According to r²SCAN+rVV10, TlInSe2 in R-3m has a calculated density of 7.42 g cm⁻³, a formation energy with respect to competing phases of 16 meV per atom and a crystal binding energy relative to isolated atoms of 3.25 eV per atom. As measured, TlInSe2 (tetragonal, I4/mcm) has a density of 7.18 g/cm³ (single crystal, 293 K).

At the r2SCAN level, antiperovskite Mn$_3$PtN in Pm$\bar{3}$m shows a calculated density of 9.77 g cm⁻³, a formation energy with respect to competing phases of -45 meV per atom, a crystal binding energy relative to isolated atoms of 4.69 eV per atom and a Fermi-level density of states of 0.35 per eV per atom.

According to r2SCAN, YZr$_4$N$_4$ in C2/m has a calculated density of 6.72 g cm⁻³, a formation energy with respect to competing phases of 38 meV per atom, a crystal binding energy relative to isolated atoms of 6.84 eV per atom and a Fermi-level density of states of 0.44 per eV per atom.

At the r2SCAN level, Mn5Ga2Si in I4/mmm shows a calculated density of 7.17 g cm⁻³, a formation energy with respect to competing phases of 48 meV per atom, a crystal binding energy relative to isolated atoms of 3.53 eV per atom and a Fermi-level density of states of 0.44 per eV per atom.

According to r2SCAN, BaRh$_2$Ge$_2$ in P2$_1$/c has a calculated density of 7.44 g cm⁻³, a formation energy with respect to competing phases of 16 meV per atom, a crystal binding energy relative to isolated atoms of 4.94 eV per atom and a Fermi-level density of states of 0.35 per eV per atom.

According to r2SCAN, In2TeS4 in I4/m has a calculated density of 4.31 g cm⁻³, a formation energy with respect to competing phases of 47 meV per atom and a crystal binding energy relative to isolated atoms of 3.20 eV per atom.

At the HSE06 level, Er$_2$O$_2$Se (erbium oxyselenide) in P$\bar{3}$m1 shows a calculated density of 8.89 g cm⁻³ and a formation energy with respect to competing phases of -78 meV per atom.

At the r2SCAN level, LaLuSe$_2$ in R$\bar{3}$m shows a calculated density of 7.79 g cm⁻³, a crystal binding energy relative to isolated atoms of 5.36 eV per atom and a Fermi-level density of states of 0.437 per eV per atom.

According to r²SCAN+rVV10, Ba$_2$H$_3$I in P$\bar{3}$m1 has a calculated density of 4.82 g cm⁻³, a formation energy with respect to competing phases of -12 meV per atom and a crystal binding energy relative to isolated atoms of 3.23 eV per atom.

According to r2SCAN, Ti3NbIn2N2 in P3m1 has a calculated density of 7.04 g cm⁻³, a formation energy with respect to competing phases of 36 meV per atom, a crystal binding energy relative to isolated atoms of 5.45 eV per atom and a Fermi-level density of states of 0.54 per eV per atom.

At the r2SCAN level, EuIr$_2$Si$_2$ in I4/mmm shows a calculated density of 11.51 g cm⁻³, a formation energy with respect to competing phases of -131 meV per atom, a crystal binding energy relative to isolated atoms of 6.21 eV per atom and a Fermi-level density of states of 0.51 per eV per atom.

According to r2SCAN, Ca5Ga3 in I4/mcm has a calculated density of 2.93 g cm⁻³, a formation energy with respect to competing phases of 6 meV per atom, a crystal binding energy relative to isolated atoms of 2.81 eV per atom and a Fermi-level density of states of 0.54 per eV per atom.

According to r2SCAN, C in Fd-3m has a calculated density of 3.54 g cm⁻³, a formation energy with respect to competing phases of 113 meV per atom and a crystal binding energy relative to isolated atoms of 7.50 eV per atom. When C (Fd-3m) is measured, the density is 3.514 g/cm³ (diamond, theoretical (X-ray) density) and the cohesive energy is 170 kcal/mol (diamond, heat of vaporization).

At the r2SCAN level, Sr$_3$NiNb$_2$O$_9$ (strontium nickel niobate) in P$\bar{3}$m1 shows a calculated density of 5.67 g cm⁻³, a formation energy with respect to competing phases of -28 meV per atom and a crystal binding energy relative to isolated atoms of 6.19 eV per atom.

According to r²SCAN+rVV10, MgCd2ZnTe4 in I-4 has a calculated density of 5.26 g cm⁻³, a formation energy with respect to competing phases of 8 meV per atom and a crystal binding energy relative to isolated atoms of 2.66 eV per atom.

At the r2SCAN level, ThIr2 in Fd-3m shows a calculated density of 18.11 g cm⁻³, a formation energy with respect to competing phases of 7 meV per atom, a crystal binding energy relative to isolated atoms of 7.59 eV per atom and a Fermi-level density of states of 1.04 per eV per atom.

According to r2SCAN, ordered CoGe$_{0.5}$Si$_{0.5}$ in P2$_1$ has a calculated density of 8.06 g cm⁻³, a formation energy with respect to competing phases of 70 meV per atom, a crystal binding energy relative to isolated atoms of 4.72 eV per atom and a Fermi-level density of states of 0.19 per eV per atom.

According to r²SCAN+U, LiLa4NiO8 in Cmmm has a calculated density of 6.85 g cm⁻³ and a formation energy with respect to competing phases of -37 meV per atom.

According to r2SCAN, Li$_2$CaGeSe$_4$ in I$\bar{4}$2m has a calculated density of 3.98 g cm⁻³, a formation energy with respect to competing phases of 19 meV per atom and a crystal binding energy relative to isolated atoms of 3.64 eV per atom.

According to r²SCAN+rVV10, La$_2$PbTe in R$\bar{3}$m has a calculated density of 7.20 g cm⁻³, a formation energy with respect to competing phases of 13 meV per atom, a crystal binding energy relative to isolated atoms of 4.88 eV per atom and a Fermi-level density of states of 0.17 per eV per atom.

At the r2SCAN level, KY$_2$CuSe$_4$ in Cmcm shows a calculated density of 4.83 g cm⁻³, a formation energy with respect to competing phases of -14 meV per atom and a crystal binding energy relative to isolated atoms of 4.66 eV per atom.

At the r²SCAN+U level, NdMg2FeO6 in Pc shows a calculated density of 5.38 g cm⁻³ and a formation energy with respect to competing phases of 116 meV per atom.

According to r2SCAN, Zr$_6$CoAl$_2$ in P$\bar{6}$2m has a calculated density of 6.04 g cm⁻³, a formation energy with respect to competing phases of 9 meV per atom, a crystal binding energy relative to isolated atoms of 5.45 eV per atom and a Fermi-level density of states of 1.00 per eV per atom. Experimentally, it has a density of 6.08 g/cm³ (β1-K2UF6 type, X-ray density, X-ray powder diffraction).

According to r2SCAN, anatase titanium dioxide in I4$_1$/amd has a calculated density of 3.88 g cm⁻³, a formation energy with respect to competing phases of -152 meV per atom and a crystal binding energy relative to isolated atoms of 6.77 eV per atom. When it is measured, the density is 3.87 g/cm³ (anatase, specific gravity) and the cohesive energy is 6.5625 eV per atom (anatase, 0 K).